DFT results

GaAl₉Mn₃ (Cc, monoclinic), distant dopant pair
functional: DFT (r2SCAN)
shortest distance between the two Ga atoms: 4.747 Å

GaSc₈B₁₈ (C2/m, monoclinic), short dopant–dopant distance
functional: DFT (r2SCAN)
shortest distance between the two Ga atoms: 3.458 Å

Cu₇GaPt₈ (C2/m, monoclinic), middle pair
functional: DFT (r2SCAN)
shortest distance between the two Ga atoms: 4.473 Å

Ga₂Al₂₂Hf₉Sc₃ (P1, triclinic), distant dopant pair
functional: DFT (r2SCAN)
shortest distance between the two Ga atoms: 5.260 Å

Pd8Al7Ga (Cmmm), middle pair
functional: DFT (r2SCAN)
shortest distance between the two Ga atoms: 4.316 Å

GaIr₈Nb₂Y₄Si₅ (C2, monoclinic), short dopant–dopant distance
functional: DFT (r2SCAN)
shortest distance between the two Ga atoms: 3.996 Å

GaAl₅Ni₄Pt₂ (I4mm, tetragonal), short dopant–dopant distance
functional: DFT (r2SCAN)
shortest distance between the two Ga atoms: 2.812 Å

GaSn₆Ge₈C₃ (P1, triclinic), middle pair
functional: DFT (r2SCAN)
shortest distance between the two Ga atoms: 3.715 Å